Calculated properties

According to r²SCAN+rVV10, tetragonal Zr₅NiAl₂ (space group I4/mcm) (remark: the magnetic order is undecided) has a net magnetization of 0.31 μB per atom.

According to rev-vdW-DF2, monoclinic SbAsO₄ (space group P2₁/m) has a net magnetization of 0.00 μB per atom.

At the rev-vdW-DF2 level, ZrGeTe (space group P4/nmm) shows a net magnetization of 0.00 μB per atom.

According to r2SCAN meta-GGA, MgZn3Ti2O8 (space group C2/m) has a net magnetization of 0.00 μB per atom.